DFT results

the Ti-Cu-Al compound Ti2CuAl8 (P4/mmm, #123) was studied in HSE06, where its computed band-gap energy equals 0.0 eV.
Within PET-OMat-S (machine-learned potential), InAl4P5 (Imm2) is found to have a lowest zone-centre optic mode frequency (negative when imaginary) of 73.20 cm-1, an average lattice thermal conductivity at 300 K of 24.43 W m⁻¹ K⁻¹ and a directionally averaged lattice thermal conductivity at 300 K without isotope scattering of 24.47 W m⁻¹ K⁻¹.
Ba4AsBr2Cl3 (Imm2, #44) was studied in HSE06, where its ρ_calc equals 3.822 g/cm³, its average nearest-neighbor distance equals 3.177 angstrom, its a equals 4.813 angstrom, its lattice parameter b equals 18.35 angstrom, its length of lattice vector c equals 8.762 angstrom and its average distance from Br to its 4 nearest neighbors equals 3.299 angstrom.
Within PBEsol, calcium magnesium rhodium nitride (CaMg3Rh4N4) (I-42m, #121) is found to have a K_0 of 138 GPa.
the Mo-Ni compound MoNi (Pmma, #51) (keeping the MoIr lattice) was studied in MACE-MPA-0 (machine-learned potential) (remark: without LO-TO splitting), where its highest phonon wavenumber at q = 0 (without LO–TO splitting) equals 150 cm-1.
ordered AlP0.6As0.4 (I-4m2, #119) was studied in LDA, where its cell volume per atom equals 21 Å³/atom.
the La-Pd-Pt compound La2PdPt (Amm2, #38) was studied in PBEsol, where its cell volume per atom equals 24 Å³/atom.
Within HSE06, In5AlN5As (P3m1) is found to have a DOS within ~0.4 eV of E_F of 0.080 states/eV per atom.